DFT results

compound; symmetry; system; method; result
Bi2 Ca1 Mg2; P-3m1; Li_{Ca} center; r2SCAN+rVV10 with HSE06 band edges; "charge-state transition level (0/-) referenced to the VBM 0.01 eV; charge-state transition level (0/-) under the CBM 1.10 eV"
M-yttrium tantalate; C2/c; H_{i} center; r2SCAN with HSE06 band edges; "charge-state transition level (+/-) referenced to the VBM 4.05 eV; charge-state transition level (+/-) under the CBM 1.66 eV"
TeSe5; C2; O on Se's site, site 4c at 0.11 0.62 0.82; HSE06; "charge-state transition level (0/2-) referenced to the VBM 0.91 eV; charge-state transition level (0/2-) under the CBM 0.47 eV"
Ag2BeSnS4; I-4; Sb on Sn's site; HSE06; "charge-state transition level (+/0) referenced to the VBM 1.31 eV; charge-state transition level (+/0) under the CBM 0.77 eV; charge-state transition level (0/-) referenced to the VBM 1.71 eV; charge-state transition level (0/-) under the CBM 0.37 eV"